First-principles data

triclinic Ag4TeSeS6 [P1, no. 1]; r²SCAN; enthalpy of mixing ΔH$_{mix}$ from the Cc end members Ag$_2$TeS$_3$ and Ag$_2$SeS$_3$: 2.112 meV/atom